First-principles data

formula, symmetry, system, functional, result
tetragonal C1 O2 Si2, No. 119, -, revPBE+D3(BJ), volume 11 Å³/atom
trigonal C2 K2 Pt1 (11-20) surface, No. 164, slab thickness = 5.1 Å, r²SCAN, surface energy 0.3 J/m2
tetragonal In1 N4 Sc2 Y1 (100) surface, No. 119, slab thickness = 9.4 Å, PBE, electron affinity 2.8 eV
tetragonal Ni1 Ru1 Si2 (110) surface, No. 123, slab thickness = 8.2 Å, PBEsol, density of states within about 0.2 eV of the Fermi level 0.555 states/eV per atom